brookite TiO$_2$(111) (Pbca, free-standing slab, 6 cation layers), indices defined for lattice constants 9.2, 5.4, 5.1 Å, nothing adsorbed
functional: r²SCAN+rVV10
remark: not checked against measurements
mean cation q$_{Bader}$ (cation layer 1 from the surface, two-face average): 2.29 e
mean cation q$_{Bader}$ (cation layer 2 from the surface, two-face average): 2.34 e
mean cation q$_{Bader}$ (cation layer 3 from the surface, two-face average): 2.35 e

freestanding (101)-oriented HfO$_2$ thin film 8 cation layers thick, cut from the ferroelectric orthorhombic Pca2_1 phase, polar c axis, 1 O replaced with Cl (2 Cl per O) on each face of a 36 Å² surface cell
functional: r²SCAN+rVV10
remark: not checked against measurements; it may have no barrier to the lower form; only metastable
average net cation charge from Bader analysis in cation layer 1, counted from the face with positive bound charge: 2.57 e
average net cation charge from Bader analysis in cation layer 2, counted from the face with positive bound charge: 2.63 e
average net cation charge from Bader analysis in cation layer 3, counted from the face with positive bound charge: 2.66 e
average net cation charge from Bader analysis in cation layer 4, counted from the face with positive bound charge: 2.66 e
average net cation charge from Bader analysis in cation layer 5, counted from the face with positive bound charge: 2.66 e
average net cation charge from Bader analysis in cation layer 6, counted from the face with positive bound charge: 2.67 e